Within SevenNet-0 (machine-learned potential), rhombohedral Al3 In1 O6 (space group R3, No. 146) is found to have a stiffness matrix element C44 of 84.47 GPa, a νH of 0.287, an isotropic aggregate VP of 8.046 km s⁻¹, a S-wave velocity of the polycrystalline material of 4.397 km s⁻¹ and a Debye temperature from elastic constants of 684.2 K.
Within PET-OMAD-S (machine-learned potential), HgGaAlTe4 (space group I-4) is found to have a stiffness matrix element C44 of 24.49 GPa.
Within SevenNet-0 (machine-learned potential), hexagonal Cu1 Na1 Sn1 (space group P63/mmc, No. 194) (remark: doubtful: it relaxed to a cell whose proportions differ from the given one's by over 8%) is found to have a stiffness matrix element C44 of 15.37 GPa, a νH of 0.365, an isotropic aggregate VP of 3.840 km s⁻¹, a S-wave velocity of the polycrystalline material of 1.773 km s⁻¹ and a Debye temperature from elastic constants of 220.0 K.
tetragonal As1 In3 Sb2 (space group I-4m2, No. 119) was studied in r2SCAN+D4 (remark: doubtful), where its stiffness matrix element C44 equals 29.51 GPa, its νH equals 0.302, its Vickers hardness HV from an empirical formula equals 3.349 GPa, its isotropic aggregate VP equals 3.726 km s⁻¹, its S-wave velocity of the polycrystalline material equals 1.984 km s⁻¹ and its Debye temperature from elastic constants equals 206.7 K.
Within PET-OMAD-S (machine-learned potential), tetragonal lead tungstate is found to have a stiffness matrix element C44 of 21.24 GPa, a νH of 0.352, an isotropic aggregate VP of 3.442 km s⁻¹, a S-wave velocity of the polycrystalline material of 1.644 km s⁻¹ and a Debye temperature from elastic constants of 223.9 K.
Within PET-OMat-S (machine-learned potential), CaNdV2O5 (space group P4/mmm) is found to have a stiffness matrix element C44 of 28.34 GPa, a νH of 0.364, an isotropic aggregate VP of 5.901 km s⁻¹, a S-wave velocity of the polycrystalline material of 2.726 km s⁻¹ and a Debye temperature from elastic constants of 388.5 K.
rhombohedral Cd1 Ni1 S2 (space group R3m, No. 160) was studied in PET-OMat-S (machine-learned potential), where its stiffness matrix element C44 equals 4.69 GPa, its νH equals 0.422, its isotropic aggregate VP equals 4.092 km s⁻¹, its S-wave velocity of the polycrystalline material equals 1.506 km s⁻¹ and its Debye temperature from elastic constants equals 186.2 K.
tetragonal Co3 Mn2 Ni3 (space group P-4m2, No. 115) was studied in PET-OMat-S (machine-learned potential), where its stiffness matrix element C44 equals 133.0 GPa.
Within GGA-PBEsol, L12 Fe3Pd (space group Pm-3m) is found to have a stiffness matrix element C44 of 77.49 GPa, a largest local magnetic moment (spin contribution) of 2.665 Bohr magnetons and a νH of 0.399.
As measured, Pd (Fm-3m) has a C44 of 71.7 GPa (single crystal, 300 K, adiabatic). face-centered cubic palladium was studied in GGA-PBEsol, where its stiffness matrix element C44 equals 74.76 GPa.
Within PET-OMAD-S+D3(BJ) (machine-learned potential), hexagonal K3As (potassium arsenide) (space group P63/mmc, No. 194) is found to have a stiffness matrix element C44 of 6.00 GPa, a νH of 0.268, an isotropic aggregate VP of 3.390 km s⁻¹, a S-wave velocity of the polycrystalline material of 1.909 km s⁻¹ and a Debye temperature from elastic constants of 196.0 K.
trigonal N3 Sc2 Y1 (space group P-3m1, No. 164) was studied in PET-OMAD-S+D3(BJ) (machine-learned potential), where its stiffness matrix element C44 equals 163.2 GPa, its νH equals 0.188, its isotropic aggregate VP equals 8.877 km s⁻¹, its S-wave velocity of the polycrystalline material equals 5.502 km s⁻¹ and its Debye temperature from elastic constants equals 791.7 K.
tetragonal Co3 Fe2 Pt3 (space group P-4m2, No. 115) was studied in SevenNet-0 (machine-learned potential), where its stiffness matrix element C44 equals 52.30 GPa.
Within PET-OMAD-S+D3(BJ) (machine-learned potential), InGaSe2 (space group P63mc) is found to have a stiffness matrix element C44 of 8.54 GPa and a νH of 0.300.
Within PET-OMAD-S (machine-learned potential), Y3Si2Br (space group P-3m1) is found to have a stiffness matrix element C44 of 36.96 GPa.
hexagonal Cd1 Se2 Ta1 (space group P-6m2, No. 187) was studied in SevenNet-0 (machine-learned potential), where its stiffness matrix element C44 equals 14.59 GPa and its νH equals 0.322.
trigonal Cd1 Mo1 O6 Si1 (space group P312, No. 149) was studied in PET-OMat-S+D3(BJ) (machine-learned potential), where its stiffness matrix element C44 equals 40.86 GPa, its νH equals 0.313, its isotropic aggregate VP equals 6.293 km s⁻¹, its S-wave velocity of the polycrystalline material equals 3.281 km s⁻¹ and its Debye temperature from elastic constants equals 485.8 K.
Within SevenNet-l3i5 (machine-learned potential), tetragonal Al1 Sr5 Zn4 (space group P4/mmm, No. 123) is found to have a stiffness matrix element C44 of 16.01 GPa.
Within PET-OMAD-S (machine-learned potential), rhombohedral Ge9 Si1 (space group R3m, No. 160) is found to have a stiffness matrix element C44 of 36.69 GPa, a νH of 0.246, a Vickers hardness HV from an empirical formula of 6.169 GPa, an isotropic aggregate VP of 4.903 km s⁻¹, a S-wave velocity of the polycrystalline material of 2.847 km s⁻¹ and a Debye temperature from elastic constants of 333.4 K.
Within PET-OMat-S (machine-learned potential), trigonal Ga1 In1 N1 Sb1 (space group P3m1, No. 156) is found to have a stiffness matrix element C44 of 13.75 GPa.
Within PET-OMAD-S (machine-learned potential), trigonal Bi2 Hg3 (space group P-3m1, No. 164) (remark: doubtful: it relaxed to a cell whose proportions differ from the given one's by over 8%) is found to have a stiffness matrix element C44 of 12.83 GPa.
Within SevenNet-l3i5 (machine-learned potential), trigonal Cd1 Hg3 Se6 Zn2 (space group P3m1, No. 156) is found to have a stiffness matrix element C44 of 12.48 GPa, a νH of 0.359, an isotropic aggregate VP of 3.174 km s⁻¹, a S-wave velocity of the polycrystalline material of 1.486 km s⁻¹ and a Debye temperature from elastic constants of 163.5 K.
rhombohedral Ga1 Ge1 Ti3 V3 (space group R3, No. 146) was studied in PET-OMAD-S (machine-learned potential), where its stiffness matrix element C44 equals 57.47 GPa, its νH equals 0.339, its isotropic aggregate VP equals 5.646 km s⁻¹, its S-wave velocity of the polycrystalline material equals 2.788 km s⁻¹ and its Debye temperature from elastic constants equals 384.4 K.
rhombohedral As3 In7 P4 (space group R3m, No. 160) was studied in GFN1-xTB (tight binding), where its stiffness matrix element C44 equals 17.33 GPa, its νH equals 0.352, its Vickers hardness HV from an empirical formula equals 3.014 GPa, its isotropic aggregate VP equals 4.170 km s⁻¹, its S-wave velocity of the polycrystalline material equals 1.991 km s⁻¹ and its Debye temperature from elastic constants equals 221.8 K.